{"compound": "AgInHfS3(010)", "space_group": "Cmcm, No. 63", "system": "slab thickness = 7.5 Å", "method": "PBEsol", "surface energy per unit area [J m-2]": 0.26}
{"compound": "Ta16Ru2C9", "space_group": "C2/m, No. 12", "system": "pair in the close arrangement", "method": "r²SCAN+SOC", "remark": "doubtful: it includes the strain energy of another functional's geometry", "energy of the pair relative to the two isolated defects [eV]": 0.128}